{"compound": "bare Ru(0001)", "system": "reaction HfCl4 → HfCl3* + Cl* at a full inhibitor layer of butanoic acid (bound by nPrCOOH → C4H7O2* + ½ H2; 6.3 per nm²), 1.57 nm² cell, gas at 10 Pa", "method": "transition-state theory on rev-vdW-DF2//r2SCAN+rVV10", "remark": "not checked against measurements; from a constrained structure, not a true saddle; the final products' energy is unknown; the inhibitors move aside, over an unknown barrier; with estimated vibrations", "log10 of the net turnover frequency in s⁻¹ at 150 °C, neglecting competing reactions": -34.5, "log10 of the net turnover frequency in s⁻¹ at 250 °C, neglecting competing reactions": -28.0, "log10 of the net turnover frequency in s⁻¹ at 350 °C, neglecting competing reactions": -23.6}